| Formula | Space group | System | Method | Remark | Quadrupole coupling eQVzz/h of ²⁷Al [MHz] |
|---|---|---|---|---|---|
| α-Al2O3 | R-3c | C on O's site, charge 0, spin 1, about C2 symmetry, nucleus: Al with 5 O at 1.83 to 2.06 Å and 1 C at 2.09 Å, 2.09 Å from the atom with the most spin, mean of 2 alike | PBEsol on HSE06 geometries | the sign means little, as η is near 1 | -4.16 |